Calculated properties

| compound | space group | system | functional | remark | result |
|---|---|---|---|---|---|
| double perovskite barium manganese tungstate | - | - | RPBE | doubtful: it includes the strain energy of another functional's geometry | E_f -2.3 eV/atom |
| TiTaWVC₂ | Pm, No. 6 | 1 + 1 superlattice | DFT (r2SCAN) | - | average DOS within approximately ±0.4 eV of the Fermi level 0.384 states/eV per atom |
| Sr₂SeSO₆ | Pm, No. 6 | 1 + 1 superlattice | DFT (r2SCAN) | - | average volume per atom 15 Å³ per atom |
| CoIr | P-3m1, No. 164 | 2 + 2 superlattice | DFT (PBEsol) | - | theoretical bandgap energy 0.0 eV |